compound & symmetry & system & method & result \\
\hline
rhombohedral ZnSnGe$_2$O$_6$ & R3, no. 146 & - & DFT (LDA) & electronic DOS in a window of about ±0.4 eV centered on the Fermi energy 0.126 states/eV per atom \\
Cr4AgZnTe2Se6 & R3m & - & hybrid DFT (HSE06) & electronic DOS in a window of about ±0.4 eV centered on the Fermi energy 0.229 states/eV per atom; degree of spin polarisation around E$_F$ 35.43 %; maximum local spin moment 3.208 Bohr magnetons \\
tetragonal Hf$_5$Te$_4$ & I4/m, no. 87 & Hf-site Y (12-fold site), 6.67% Y & hybrid DFT (HSE06) & electronic DOS in a window of about ±0.4 eV centered on the Fermi energy 0.460 states/eV per atom \\
monoclinic SnHf$_5$Sb$_2$ & C2/c, no. 15 & Sn-site Ge, 1 in 4 & MS-PBEl & electronic DOS in a window of about ±0.4 eV centered on the Fermi energy 0.674 states/eV per atom \\
tetragonal Ga$_3$ZnCu$_4$Ca$_2$ & P$\bar{4}$m2, no. 115 & neutral Cu vacancy (site 3 of 3), 30-atom cell & DFT (r2SCAN) & electronic DOS in a window of about ±0.4 eV centered on the Fermi energy 0.442 states/eV per atom \\
orthorhombic Cu$_2$CoAl$_2$ & Fmmm, no. 69 & - & DFT-PBEsol & electronic DOS in a window of about ±0.4 eV centered on the Fermi energy 0.370 states/eV per atom; degree of spin polarisation around E$_F$ 4.79 %; maximum local spin moment 0.394 Bohr magnetons \\
hexagonal Al$_2$PdPtZr$_2$ & P$\bar{6}$m2, no. 187 & neutral Pt vacancy, 36-atom cell & DFT (r2SCAN) & electronic DOS in a window of about ±0.4 eV centered on the Fermi energy 0.577 states/eV per atom \\
trigonal Bi$_2$SnZr$_6$ & P31m, no. 157 & - & MS1 & electronic DOS in a window of about ±0.4 eV centered on the Fermi energy 0.665 states/eV per atom \\
trigonal Ti$_4$CSb$_2$P & P$\bar{3}$m1, no. 164 & neutral C vacancy, 32-atom cell & DFT-PBEsol & electronic DOS in a window of about ±0.4 eV centered on the Fermi energy 0.659 states/eV per atom \\
orthorhombic Ni$_3$Rh$_3$Nb$_2$ & Pmmm, no. 47 & neutral interstitial O atom, 32-atom cell & DFT-PBEsol & electronic DOS in a window of about ±0.4 eV centered on the Fermi energy 0.639 states/eV per atom \\
tetragonal CoCr$_2$ & I4/mmm, no. 139 & neutral Cr vacancy, 27-atom cell & hybrid DFT (HSE06) & electronic DOS in a window of about ±0.4 eV centered on the Fermi energy 0.583 states/eV per atom \\
tetragonal VGe$_2$ & I4/mmm, no. 139 & neutral vanadium vacancy, 27-atom cell & hybrid DFT (HSE06) & electronic DOS in a window of about ±0.4 eV centered on the Fermi energy 0.449 states/eV per atom \\